Within ωB97M-V//ωB97X-D3(BJ), the gas-phase dissociation SnCl3(OEt)⁺ → SnCl2(OEt)⁺ + Cl (remark: not checked against measurements; the ion is at best metastable) is found to have a dissociation energy at 0 K of 2.02 eV. Mg on Si's site in 3C-SiC (space group F-43m) (in its lowest form at each charge) was studied in DFT (r2SCAN) (remark: not checked against measurements), where its ε(0/-) − Ev equals 0.56 eV, its ∂(ε(0/-1) − E_VBM)/∂P equals 1 meV/GPa and its ∂(E_CBM − ε(0/-1))/∂P equals -4 meV/GPa. Within PBEsol ΔSCF on HSE06 geometries, an Al atom (bonded to 5 O at 1.83 to 1.96 Å; 1.6 Å from the defect's centre; 0.1 Å into the amorphous HfO2 from the interface) at an O vacancy (charge +2; 1.7 Å into the amorphous HfO2 from the interface) in a stack of amorphous HfO2 on amorphous Al2O3 (remark: atoms' shifts narrowly missed their lab check; one small model of the interface; includes a wider rearrangement of the stack; the frozen core made Al's shifts 12% off in test molecules; the band offset between the layers probably has the wrong sign) is found to have a ΔBE(Al 2p) vs. the interior mean of defect-free amorphous Al₂O₃ of 0.78 eV, an Al 2p binding energy shift due to initial-state effects, relative to the line averaged over the interior of the amorphous Al₂O₃ before the defect is introduced of 1.03 eV and a final-state contribution to the Al 2p core-level shift relative to the mean line inside defect-free amorphous Al₂O₃ of -0.25 eV. Within DFT (r2SCAN), Pt_Hf in HfZrO₄ (space group Pc, monoclinic) (-2 charge state, polar o-phase, Hf and Zr ordered on alternate (001) planes) (remark: such values missed their lab check) is found to have an O 1s BE shift vs. the defect-free crystal in the initial-state approximation (single atom 2.0 Å from the defect centre, 3rd highest in value of 3 environments at this distance) of 0.04 eV, an initial-state ΔEB(O 1s) w.r.t. perfect crystal (one atom at r = 2.0 Å from defect center, 2nd highest value of 3 site types at this r) of 0.20 eV, an initial-state ΔEB(O 1s), defective minus perfect crystal, for a single atom 2.0 Å from the defect centre (highest signed value of 3 site types there) of 0.46 eV, a ΔEB(O 1s) w.r.t. perfect bulk (initial-state approx., 1 atom, 2.1 Å from defect center) of 0.28 eV, an initial-state O 1s core-level binding-energy shift relative to the perfect crystal (single atom 2.9 Å from the defect center, lower value of the 2 inequivalent sites at that distance) of -0.90 eV and an initial-state chemical shift of the oxygen 1s binding energy, referenced to the perfect lattice, for the atom with the higher value of 2 distinct kinds lying 2.9 Å from the centre of the defect of -0.37 eV. Within r2SCAN+rVV10, GaN (wurtzite), Sc content 8.33% of cation sites ((0001) layer biaxially strained by +3%, one Ga₄₄Sc₄N₄₈ quasirandom cell, no configurational averaging) (remark: not checked against measurements) is found to have an a of 3.302 angstrom and a lattice parameter c of 5.092 angstrom. bulk SiGe (F-43m) in which 3.12% of the germanium sites are occupied by boron (impurity density 7.3×10²⁰ cm⁻³) (periodically doped ordered alloy, neutral impurities, r2SCAN cell parameters from before doping) was studied in DFT (r2SCAN) (remark: the same calculation in HSE06 missed its lab check), where its SOC-induced change in optical effective mass (undoped host, rigid bands, same hole concentration) equals 8 %. O adatom on clean Co(0001) (surface coverage 1.19 /nm²) was studied in RPBE (remark: the same calculation in r2SCAN+rVV10 missed its lab check), where its electronic adsorption energy ΔE_ads, exothermic negative equals -5.20 eV and its E(adsorbate/surface) − E(surface) − ½E(O₂) equals -2.29 eV. An O atom (bonded to 2 Ga and 1 Zn; 3.69 Å from the defect) at an O vacancy holding two H (charge +2; as one H on metal and a hydroxyl; the missing O was bonded to 2 Ga and 2 Zn; nearest metals Ga at 1.8 Å, Zn at 2.6 Å, Zn at 2.9 Å, Ga at 3.0 Å and Zn at 3.1 Å) in gallium zinc oxide (amorphous, 1 Ga per 1 Zn) was studied in LAK on r2SCAN geometries (remark: such values missed their lab check; a learned potential made the glass), where its ¹⁷O quadrupolar coupling constant C_Q equals 6.27 MHz. A Zn atom (bonded to 4 O at 1.87 to 2.09 Å) in a-InGaZnO₄ model prepared by cooling at 3 K/ps (quenched structure 8, no defects) was studied in r2SCAN with semicore states (remark: such values missed their lab check; a learned potential made the glass), where its ⁶⁷Zn quadrupole coupling C_Q (eQV_zz/h) equals 23.6 MHz. the reaction CH2NCCH* → CHCNCH* + H* on Al/Co-terminated CoAl(110) was studied in r2SCAN+rVV10//rev-vdW-DF2 (remark: the same calculation in rev-vdW-DF2 missed its lab check; the slab's lower magnetic state isn't used), where its activation energy from the adsorbed reactant equals 0.37 eV and its transition-state energy relative to the gas-phase reactant equals -3.53 eV. Within r2SCAN on r2SCAN+rVV10 geometries, La in place of Hf at the 180° domain wall on (100) in polar orthorhombic (Pca21) HfO2 (with the tetragonal pattern kept and the polar layers in register, charge -1, defect at (0.5, 0, 0.5) of the non-polar parent's cell, one defect per 51 Å² of wall, wall moving with oxygen staying in its cation tetrahedron) (remark: not checked against measurements; the fixed cell favours places midway through a step; depends on the cell's width; uncorrected for its images' field, which can attract the wall) is found to have an energy barrier for the domain wall to step through the defect in the easier direction of 0.014 eV, an energy barrier for the DW to step through the point defect, hard direction of motion of 0.016 eV, a maximum cumulative energy rise as the domain wall passes the defect, easier direction of 0.412 eV and a maximum cumulative energy rise as the domain wall passes the defect, harder direction of 0.413 eV. Within DFT (r2SCAN), an O atom (bonded to 1 In, 2 Ga and 1 Zn at 1.90 to 2.13 Å) in amorphous indium gallium zinc oxide with an atomic ratio of In:Ga:Zn = 2:2:1 (quenched structure 8, no defects) (remark: such values missed their lab check; a learned potential made the glass) is found to have a ¹⁷O quadrupolar coupling constant C_Q of 2.13 MHz and a ηQ of 0.55.